Calculated properties

Compound & System & Method & Carbon-13 contact hyperfine coupling [MHz] & Dipolar part of the ¹³C hyperfine interaction, (A∥ − A$_{iso}$)/2 [MHz] & Voronoi atomic spin population ρ [electrons] & Spin-up minus spin-down s occupation in the atom's PAW sphere [electrons] & p-orbital spin population in the atom's PAW sphere [electrons] \\
\hline
4H-carborundum & fluorine-nitrogen pair ($\mathrm{F_{C}}$–$\mathrm{N_{C}}$), 4H polytype, charge -1, spin 1/2, on the hexagonal site of C and the quasi-cubic site of C, about C1 symmetry, nucleus: C with 4 Si at 1.85 to 1.92 Å, 3.68 Å from the atom with the most spin & DFT-HSE06 & 19.7 & 2.12 & 0.024 & 0.003 & 0.010 \\